Task: estimate the ωB97X-D3(BJ) result for MoO2F2 + HI → MoO2FI + HF (gas-phase protonolysis).
Answer: reaction entropy change ΔS at 298 K and a pressure of 1 bar 3.5 J/(mol K) and ZPE correction to ΔH_rxn 6.2 kJ/mol

Task: estimate the ωB97X-D3(BJ) result for the gas-phase ligand exchange Cu(acac)2 + AlH(CH3)2 → CuH(acac) + Al(acac)(CH3)2 (acac: acetylacetonate).
Answer: reaction entropy change ΔS at 298 K and a pressure of 1 bar 5.5 J/(mol K) and ZPE correction to ΔH_rxn 3.9 kJ/mol